DFT results

[PBEsol at r2SCAN's lattice] corundum (Al₂O₃), O-site Cl next to interstitial H (Cl_O–Hᵢ), charge state 0, C1 symmetry: shortest H–Al bond length at the defect (80-site supercell, single k-point) = 1.573 Å
[r2SCAN+rVV10] α-cristobalite SiO2(101) with 4.9 single silanols per nm², band of the Si-O stretch of OH bonded to Si (mixed with the motion of the slab's own bonds; bend of OH bonded to Si; 2 modes per cell) at the reacting site after the step O-H* + SiH2I2 → O-SiH2I* + HI, 1.6 nm² cell (remark: such values missed their lab check in r2SCAN+rVV10; the product may have lower forms): harmonic vibrational frequency of the band's lowest mode = 942 cm⁻¹, upper end of the band's harmonic frequency range = 962 cm⁻¹, harmonic wavenumber ν̃ probed by a surface-normal electric field = 947 cm⁻¹, harmonic wavenumber ν̃ probed by an in-plane electric field = 952 cm⁻¹
[r2SCAN with semicore states] reduced-density amorphous InGaZnO₄ (ρ = 5.24 g cm⁻³), In atom (bonded to 5 O at 2.09 to 2.17 Å), undefected host, quenched structure no. 2 (remark: such values missed their lab check, which had only other elements; a learned potential made the glass): nuclear quadrupole interaction constant C_Q(¹¹⁵In) = 117 MHz
[TASK on r2SCAN geometries] SiC (polytype 4H, P63mc) with 3.8×10²⁰ cm⁻³ of B impurities at 0.781% occupancy of the C sublattice, neutral dopant in a periodic supercell, quasi-cubic site with 4 Si neighbors, undoped r2SCAN lattice parameters, 3m site symmetry, without SOC (remark: not checked against measurements; another form is close in energy, and other methods may prefer it; its carriers are neither clearly free nor bound): EC(doped) − EC(undoped) with the host cores aligned = 0.022 eV, retained spectral weight at the conduction band minimum (CBM) = 99 %, projection of the CBM state onto B = 0.3 %, conduction band edge spin splitting (minority minus majority) = 0.002 eV
[optB88-vdW//rev-vdW-DF2] bond scission in cyclo[C(C(CH₂)₂)CHCHC(CH₃)CHCH]* that forms cyclo[C(C(CH₂)₂)CCHC(CH₃)CHCH]* and an adatom of H on Ru(101̄5) (remark: not checked against measurements): energy change of the surface reaction, each species adsorbed on its own = -0.03 eV
[rev-vdW-DF2] reaction Al(C2H5)2(MeCp)* → Al(C2H5)(MeCp)* + C2H5* on Al/Sc-terminated Al3Sc(111) (remark: this method puts whole depositions too far uphill): energy change of the surface reaction, each species adsorbed on its own = -0.09 eV
[ωB97M-V/SMD//B3LYP-D4 with no outer waters] the aqueous conversion of [Hf(C6H4O2)(OH)4]²⁻ (octahedral, singlet, ligand bound by 2 phenolic O) to [Hf(C6H4O2)(OH)4(H2O)]²⁻ (pentagonal bipyramidal, singlet, ligand bound by 2 phenolic O), balanced by liquid water; ligand, in any protonation state: catecholate (remark: not checked against measurements): standard Gibbs energy difference (products − reactants) at 25 °C = 29.7 kJ/mol
[PBE0-D3(BJ) on r2SCAN+rVV10 geometries] amorphous Si₂N₂O network, reaction Si-N + NH3 → Si-NH2 + H-N of one molecule with one Si-N bond, one bond chosen as representative, 1.72 Å long, coordination 4 N at the attacked Si and 3 Si at the leaving N, angles to the bond at that N 118° and 128° (remark: a learned potential made the glass; the attacked bond doesn't fully break): calculated Γ-point band gap of the cell at the transition state = 5.24 eV, calculated Eg(Γ) of the product cell = 5.23 eV